Computed values

| Formula | System | Theory | Remark | Thermodynamic transition level ε(+5/+4) relative to the valence band maximum of amorphous InGaZnO4 [eV] |
|---|---|---|---|---|
| N_O with added H near the a-SiO2/a-InGaZnO4 interface | 1.3 Å deep in a-InGaZnO4, measured from interface 1 | HISS | one site in one model; one charge is only metastable; the glass itself may hold the carrier; the passivant doesn't stay bonded at the defect; includes a wider rearrangement of the stack; an unsure charge correction; the same calculation in HSE06 missed its lab check | 3.64 |